Computed values

PBEsol gives In4Co4BiSb3 (P-43m) (+2% uniaxial strain along [110]) a cell volume per atom of 19.6 A^3/atom.

PET-OMat-S (machine-learned potential) predicts that ZnAuZrHf (P4mm, No. 99) has a lowest optical phonon frequency at Γ (imaginary shown as negative) of 78.27 cm⁻¹.

optB88-vdW gives Zn6NbZr (P4/mmm, No. 123) a cell volume per atom of 15.5 A^3/atom.

HSEsol predicts that Sn2HgMgP4 (I-4, No. 82) has an electron band mass of 0.10 m₀.

PBEsol gives zircon lutetium orthovanadate (uniaxial [110] strain of -1%) a strain-induced change in total energy of 0.304 meV per atom and a uniaxial stress (+ tensile, − compressive) of -0.766 GPa.

SOGGA11-X predicts that CdI2-type hafnium disulphide has a calculated lowest direct bandgap of 4.552 eV.

HSE06 predicts that Ni3Ge (P63/mmc, No. 194) (uniaxial [1-100] strain of +2.4%) has a calculated Eg of 0.00 eV.

SevenNet-l3i5 (machine-learned potential) gives Rh2Ni3 (Immm) (-1.5% biaxial strain in the (100) plane) (remark: without LO-TO splitting) a highest optical phonon frequency at Γ of 253 cm⁻¹.

PBEsol predicts that TiHf2CN2 (I4/mmm, No. 139) has a bulk resistivity at room temperature of 12.8 μΩ cm.

LDA+U+SOC predicts that SrAg2Zn2 (I4/mmm) has a DOS within ~0.2 eV of EF of 0.447 states/eV per atom.

r2SCAN predicts that chalcostibite copper antimony disulfide (+3% uniaxial deformation along [100], cell otherwise fixed) has a strain-induced change in total energy of 6.185 meV per atom and a uniaxial stress (+ tensile, − compressive) of 3.056 GPa.

HSE06 predicts that In2PdNi (P4/mmm) has a lowest optical phonon frequency at Γ (imaginary shown as negative) of 57.70 cm⁻¹.

PBEsol+D3(BJ)-ATM predicts that Ca3PBr3 (Pm-3m, No. 221) has a B0 of 44 GPa.

LDA gives Cd2Zn4S3Se3 (P3m1) (+1% biaxial strain in the (10-10) plane, other dimensions held) a calculated lowest direct bandgap of 0.527 eV.

r2SCAN predicts that CaTl2SnSe4 (I-42m) has a cell volume per atom of 29.5 A^3/atom.

PBEsol predicts that BaSbAsO6 (P312) has a static k value of 10.8.

PBEsol predicts that CdPbSSe (P3m1, No. 156) has a cell volume per atom of 27.5 A^3/atom.

r2SCAN predicts that Au3Rb2Cs (P4/mmm, No. 123) has a formation energy of -0.33 eV/atom.

rVV10 predicts that Sn2Hf3S5Se5 (P3m1, No. 156) (remark: without LO-TO splitting) has a highest optical phonon frequency at Γ of 314 cm⁻¹.

LDA gives Cu2AgAsS4 (Pmn21, No. 31) (remark: doubtful: it includes the strain energy of another functional's geometry) a formation energy of -0.26 eV/atom.

PBEsol predicts that Mg4Te3Se (Amm2, No. 38) (remark: without LO-TO splitting) has a highest optical phonon frequency at Γ of 286 cm⁻¹.

PBEsol gives GaPtZr4 (I422, No. 97) a basal-plane ρλ of 25.85 10⁻¹⁶ Ω m², a ρ0λ along c of 11.42 10⁻¹⁶ Ω m², a Hill-averaged Poisson ratio of 0.406, a longitudinal sound speed in the polycrystalline material of 4.349 km/s, a polycrystalline shear wave velocity of 1.727 km/s and an elastic-constant Debye temperature TD of 215.9 K.

MACE-MPA-0 (machine-learned potential) predicts that Rh5Ni (P4/mmm) (at 4 GPa) has a lowest optical phonon frequency at Γ (imaginary shown as negative) of 97.69 cm⁻¹.

PET-OMAD-S (machine-learned potential) gives YAgSeS (P3m1) (1 + 1 superlattice) a C44 of 8.20 GPa, a highest zone-center phonon frequency of the computed cell of 232.8 cm⁻¹, a Hill-averaged Poisson ratio of 0.375, a longitudinal sound speed in the polycrystalline material of 3.955 km/s, a polycrystalline shear wave velocity of 1.766 km/s and an elastic-constant Debye temperature TD of 207.0 K.

HSE06 gives Sr2P2O2S3 (C2/m, No. 12) a calculated Eg of 1.56 eV.

HSE12s gives GaVF6 (R-3, No. 148) a cell volume per atom of 12.7 A^3/atom.

LDA gives PtTa3 (Pm-3n, No. 223) a DOS within ~0.2 eV of EF of 1.152 states/eV per atom.

r2SCAN+D3(BJ) predicts that TiTe2S (P21/m, No. 11) has a lattice parameter a of 5.412 Å, a lattice constant b of 3.642 Å, a unit-cell parameter c of 9.847 Å, a density of 5.848 g/cm³, a mean NN distance of 2.565 Å and a conventional unit cell angle β of 101.3 °.

r2SCAN+D3(BJ)-ATM gives MoReS3Te (P3m1, No. 156) a cell volume per atom of 19.4 A^3/atom.

MACE-MPA-0 (machine-learned potential) predicts that AlCuNiTi (F-43m, No. 216) (remark: without LO-TO splitting) has a highest optical phonon frequency at Γ of 283 cm⁻¹.

r2SCAN gives GeGa2O4 (Ama2) a calculated Eg of 3.86 eV.

MACE-MPA-0 (machine-learned potential) predicts that NbTi7C4 (R3m, No. 160) has a C44 of 49.08 GPa, a Hill-averaged Poisson ratio of 0.327, a longitudinal sound speed in the polycrystalline material of 6.732 km/s, a polycrystalline shear wave velocity of 3.416 km/s and an elastic-constant Debye temperature TD of 479.5 K.